Calculated properties

| Compound | Symmetry | Case | Functional | Remark | Result |
|---|---|---|---|---|---|
| hexagonal molybdenum monocarbide (MoC) | P6̄m2 | manganese diffusing by the vacancy mechanism, on the Mo sublattice, in a pair with one Mo vacancy | PBEsol on r2SCAN geometries | - | Mn magnetic moment at the saddle point 0.81 Bohr magnetons |
| cubic niobium (Nb) | Im3̄m | Mnᵢ migration | RPBE on r2SCAN geometries | - | Mn magnetic moment at the saddle point 0 Bohr magnetons |
| cubic copper (Cu) | Fm3̄m | pair of substitutional Mn and S atoms on the Cu sublattice, 108-site cell, d_pair = 3.60 Å, site-to-site distance 3.57 Å, 4 host neighbors in common | r²SCAN | - | local magnetic moment on Mn 3.94 Bohr magnetons; local magnetic moment on S 0.01 Bohr magnetons |
| cubic iridium (Ir) | Fm3̄m | substitutional-interstitial Mn-N pair (Mn on the Ir site), 108-site supercell, pair separation 4.22 Å, 1 common host neighbor, N coordinated by 4 Ir | r²SCAN | the functionals find different magnetic states | local magnetic moment on Mn 3.46 Bohr magnetons; local magnetic moment on N 0.01 Bohr magnetons |